Calculations on the (100) surface of InGaAl2P4 (I-42m) (11.1 Å film) with HSE12 yield an ionization potential of 5.9 eV.
With PBEsol, we obtain for a (110)-oriented surface of chalcopyrite copper gallium ditelluride (t_film = 8.5 Å) an electron affinity (EA) of 3.9 eV.
Calculations on a (110)-oriented surface of WPt5Cu4 (P4/mmm) (t_film = 3.9 Å) with EAM (force field) yield a surface energy of 2.5 J m⁻².
With HSE06, we obtain for a (110)-oriented surface of BeCu (Pm-3m) (t_film = 3.8 Å) (remark: doubtful) a density of states within about 0.2 eV of the Fermi energy of 0.426 states/eV per atom.
Calculations on a Bi-on-Se substitution (Bi_Se) (next to 4 Zn) in Cd2Zn2SSe3 (P3m1) (site fraction 1/12) with r2SCAN+D3(BJ) (remark: doubtful: the moment doesn't fit the electron count, so bands are partly filled on this k-mesh) yield a net spin magnetic moment per cell of 0.778 μB and a maximum local spin moment of 0.191 μB.
Calculations on a (010)-oriented surface of AgCdGaTe3 (Cm) (t_film = 4.4 Å) with HSE06 yield a calculated minimum direct band gap of 2.561 eV.
Calculations on ZrTi2VN4 (F222) with r2SCAN yield a unit-cell edge length a of 6.117 Å, a lattice constant b of 6.159 Å and a unit-cell edge length c of 8.645 Å.
With r2SCAN+D3(BJ), we obtain for Rh5Zn4Si (P4/mmm) a density of states within about 0.2 eV of the Fermi energy of 0.346 states/eV per atom.